Si: silicon with 1 Ni, 1 P and 2 H added, and 2 Si removed, structure b5b307
functional: PBEsol
energy relative to the starting structure: -0.39 eV